First-principles data

crystal, space group, theory, remark, result
tetragonal Hf2Cs2CP2, "I4/mmm, tetragonal", r²SCAN+rVV10, -, E_form -0.78 eV atom⁻¹
NaLa12Sn2VO24, P1, r²SCAN, the magnetic order is undecided, magnetization M 0.05 Bohr magnetons per atom